{"formula": "willemite-type Zn₂GeO₄", "xc": "a search for surface states (r2SCAN)", "remark": "may differ on a face or cut of like energy", "theoretical semilocal surface band gap [eV]": 1.94}
{"formula": "monoclinic Nb₁₆V₁₅O₇₆(AsO₄)", "sg": "No. 8", "xc": "r2SCAN", "energy of formation [eV/atom]": -2.68}